DFT-PBEsol gives BaMnAs (P4/nmm) (on the lattice of BaMnP) (remark: without LO-TO splitting) a highest Γ-point phonon frequency of 320 cm^-1. PET-OMat-S (machine-learned potential) gives bismuth oxyselenide (Bi$_{2}$O$_{2}$Se) (I4/mmm, #139) ((100) biaxial strain, ε = +2%) an elastic strain energy of 5.685 meV/atom and a mean biaxial stress (tension positive) of 2.335 GPa. vdW-DF-cx gives Zn$_{2}$InAl$_{2}$ (I4/mmm, #139) an electronic DOS in a window of about ±0.2 eV centered on the Fermi energy of 0.273 states/eV per atom. DFT (r2SCAN) gives RbLiCl$_{2}$ (P4/nmm, #129) (uniaxial strain ε = +2.4% along [001]) a V/N of 26.5 Å^3/atom. PET-MAD-S 1.6+D3(BJ) (machine-learned potential) predicts that CaIrO3-type magnesium metagermanate ((010) biaxial strain, ε = -2%) has an elastic strain energy of 11.89 meV/atom and a mean biaxial stress (tension positive) of -10.90 GPa. HSE06+D3(BJ) gives S2Se2VW (P3m1, No. 156) a magnetic moment of 0.17 μB/atom. rev-vdW-DF2+U predicts that sodium cobalt oxide (NaCoO$_{2}$) (P4/nmm, #129) (remark: not the ground state) has a computed band-gap energy of 0.76 eV. rVV10 predicts that InGaS$_{2}$Se (Cmc2$_{1}$, #36) (uniaxial strain ε = -0.75% along [010]) (remark: without LO-TO splitting) has a highest Γ-point phonon frequency of 353 cm^-1. AM05 predicts that Cu$_{2}$HgTiS$_{4}$ (I$\bar{4}$2m, #121) has a formation energy per atom of -0.58 eV atom⁻¹. MACE-MPA-0 (machine-learned potential) predicts that Y3NiLi2Al3 (P-62m) has a bulk modulus of 52 GPa. PET-MAD-S 1.6+D3(BJ) (machine-learned potential) predicts that AgAuBr$_{2}$Cl$_{2}$ (P$\bar{1}$, #2) has a V/N of 25.9 Å^3/atom. DFT-PBEsol gives CdZn$_{2}$SeTe$_{2}$ (P2, #3) a V/N of 25.0 Å^3/atom.